DFT results

monoclinic Al8MoTaTi2 (#6) by GAM => D(E) averaged from about 0.4 eV below to about 0.4 eV above E_F 0.574 states/eV per atom
Cu2Sb-type AlMnGe (#129) by PBEsol+DMFT => long-time d-shell moment in the paramagnet (maximum over sites) 2.130 Bohr magnetons, maximum short-time (τ = 0) d-shell moment 2.696 Bohr magnetons